* H at the fcc Al Σ5 (210)[001] symmetric tilt GB, most energetically favourable site, 1 impurity atom per 0.89 nm²: DFT (r2SCAN) shortest H–Al interatomic distance involving the solute 1.77 angstrom, Voronoi cell volume of the H solute 12.3 Å3